Simulation summary

Q: What does BEEF-vdW give for Si3GeTe4I4 [P1]?
A: The alloy formation enthalpy from the C2/m parent compounds SiTeI and GeTeI is 2.197 meV atom⁻¹.